Simulation summary

formula; symmetry; case; method; remark; result
HfSTe; No. 11; neutral Sᵢ, 24-atom simulation cell; optB88-vdW; -; "calculated widest gap near the Fermi level 0.302 eV; calculated gap between filled and empty levels 0.302 eV"
In4GaAl3P8; Cm; neutral In vacancy (site 3 of 3), 32-atom cell; HSE06; doubtful: the moment doesn't fit the electron count, so bands are partly filled on this k-mesh; "calculated widest gap near the Fermi level 0.742 eV; calculated gap between filled and empty levels 0.000 eV; net spin moment of the cell 0.505 μB; largest spin moment on one atom 0.055 μB"